DFT results

According to r²SCAN, the (1 0 1) surface of Pd2PrSi2 (space group I4/mmm) (Pd termination above Si and, on the other side, Pr termination above Pd) has a mean surface energy of 1.58 J/m² and a mean tensile surface stress averaged over directions of 1.1 N/m.
At the r2SCAN+rVV10 level, a neutral vacant Zn site in CuGaTe4Zn2 (space group I-42m) (Zn-rich regime) shows a formation energy of 1.66 eV.
According to r²SCAN, the (10-11) surface of HfNZr (space group P3m1) (Hf termination above N) has a work function of 3.66 eV.
According to r2SCAN with HSE06 band edges, substitutional Si on the vanadium site in Ca2ClO4V (space group Pbcm) (remark: further charges may be stable) has a transition level above valence band (0/-1) of 1.63 eV and a transition level below conduction band (0/-1) of 3.30 eV.
According to r2SCAN with HSE06 band edges, substitutional C on the O site in cubic O3Y2 (space group Ia-3) (remark: further charges may be stable) has a unpaired electrons (charge +4) of 0.00, a unpaired electrons (charge +3) of 1, a unpaired electrons (charge +2) of 2, a unpaired electrons (charge 0) of 2, a unpaired electrons (charge -1) of 1 and a unpaired electrons (charge -2) of 0.00.
According to r2SCAN+rVV10, a random alloy of Cu2ZnSi0.25Ge0.75Te4 (space group I-42m) has a mean nearest neighbour distances (Si–Te) of 2.56 Å and a mean nearest neighbour distances (Ge–Te) of 2.63 Å.
According to r2SCAN+rVV10 with HSE06 band edges, a vacant Sb site in S3SbY (space group P21/m) (in the growth limit that most favours this defect) has a formation energy with Fermi level at valence band top (charge +3) of 1.47 eV, a formation energy with Fermi level at valence band top (charge +1) of 0.91 eV, a formation energy with Fermi level at valence band top (charge 0) of 1.92 eV, a formation energy with Fermi level at valence band top (charge -1) of 2.30 eV and a formation energy with Fermi level at valence band top (charge -3) of 3.05 eV.
At the r2SCAN with HSE06 band edges level, interstitial H in Mg2SiO4 (space group Fd-3m) shows a transition level above valence band (+1/-1) of 4.89 eV and a transition level below conduction band (+1/-1) of 2.09 eV.
According to r²SCAN, the (111) surface of L12 YPt3 (space group Pm-3m) (ending in YPt3 over YPt3) has a work function of 4.34 eV.
According to HSE, the (1 1 1) surface of Ca3O4Zn (space group P4/mmm) (half a layer of CaO termination above CaO and ZnO, from the bulk band edges) has an electron affinity of 0.90 eV.
At the r2SCAN+rVV10 with HSE06 band edges level, substitutional Mg on the Dy site in Cl6DyNa3 (space group P21/c) shows an emission width at 300 K (electron capture at charge 0) of 0.78 eV.
According to r²SCAN, the (3 0 -1) surface of O6Sc3Zr (space group P21/m) (O termination above 2 O, O and 2 O) has a work function of 3.21 eV.